DFT results

| Crystal | Theory | Work of separation [J/m²] | Shortest distance across [Å] | Interface dipole [eV] |
|---|---|---|---|---|
| P-42m AgIn5Se8(001) on P-4m2 InGaP2(100) [zincblende (110)] | r²SCAN+rVV10 | 0.39 | 2.43 | 0.23 |